{"compound": "4H-SiC, doped with 10^20.5 cm⁻³ Al, grown at 2000 °C with anion share 1 and 10^−1 bar of hydrogen", "method": "VASP (PBEsol with hybrid band edges)", "remark": "hydrogen from H2 or its compound with the anion, whichever gives it the lower chemical potential", "log₁₀(p/cm⁻³)": 18.09, "acceptor depth [eV]": 0.354, "supersaturation Δμ [eV]": 0.287}